We ran DFT (PBEsol) on the (10-10) surface of Y-Ir-Ag compound Y3IrAg2 [P-3m1, No. 164] (film thickness 12.8 Å) and found that its E_surf is 1.20 J/m2. We ran HSE06 hybrid DFT on the (11-20) surface of BaSrTe2 (barium strontium telluride) [R-3m, No. 166] (film thickness 9.6 Å) and found that its E_surf is 0.54 J/m2. We ran r2SCAN meta-GGA on the (1 1 0) surface of Nb-Ir compound NbIr8 [I4/mmm, No. 139] (film thickness 11.6 Å) and found that its E_surf is 3.00 J/m2. We ran DFT-LDA on the (110) surface of V2Sn [I4/mmm] (6.9 Å film) (remark: doubtful: it includes the strain energy of another functional's geometry) and found that its E_surf is 1.82 J/m2. We ran DFT (PBEsol) on the (1 0 1) surface of Ti-Ni-Zn compound TiNi3Zn2 [P4/mmm, No. 123] (film thickness 10.5 Å) and found that its E_surf is 2.21 J/m2. When the (1 1 0) surface of Lu3Ru2Ge3 (lutetium ruthenium germanide) [Cmcm, No. 63] (film thickness 7.8 Å) is calculated with PET-OMAD-S (machine-learned potential), the E_surf is 1.65 J/m2. We ran r2SCAN meta-GGA on the (1 1 0) surface of Ta-Ru compound TaRu [Cmmm, No. 65] (film thickness 9.0 Å) and found that its E_surf is 2.21 J/m2. We ran HSE12s on the (11-20) surface of Ru2Co2NiAl5 [R-3m] (6.1 Å film) (remark: doubtful: it includes the strain energy of another functional's geometry) and found that its E_surf is 2.48 J/m2. When the (1 0 0) surface of Au-Ag-Sn-Bi compound Au2Ag2SnBi [I4mm, No. 107] (film thickness 4.1 Å) is calculated with SG4 (remark: doubtful: it includes the strain energy of another functional's geometry), the E_surf is 0.84 J/m2. When the (0 1 0) surface of Ba3In4Ge2 (barium indium germanide) [C2/m, No. 12] (film thickness 9.5 Å) is calculated with HSE06 hybrid DFT (remark: doubtful: it includes the strain energy of another functional's geometry), the E_surf is 0.66 J/m2. We ran PET-OMat-S (machine-learned potential) on the (1 1 1) surface of dicesium uranium hexabromide (Cs2UBr6) [Fm-3m, No. 225] (film thickness 19.1 Å) and found that its E_surf is 0.03 J/m2. When the (11-20) surface of Sr3Bi2 [P-3m1] (11.2 Å film) is calculated with DFT (PBEsol), the E_surf is 0.52 J/m2. When the (0 0 1) surface of Pt-Ni-Zn compound Pt6Ni5Zn [Immm, No. 71] (film thickness 5.7 Å) is calculated with PET-OMat-S (machine-learned potential), the E_surf is 2.12 J/m2. When the (110) surface of Ag4Cu [Pmmm] (6.8 Å film) is calculated with r2SCAN meta-GGA, the E_surf is 0.98 J/m2. When the (1 0 0) surface of Al3B2As5 [Imm2, No. 44] (film thickness 7.4 Å) is calculated with r2SCAN meta-GGA, the E_surf is 0.79 J/m2. When the (1 0 0) surface of YNbSi (yttrium niobium silicide) [I4/mmm, No. 139] (film thickness 7.9 Å) is calculated with PET-MAD-S 1.6 (machine-learned potential), the E_surf is 1.81 J/m2.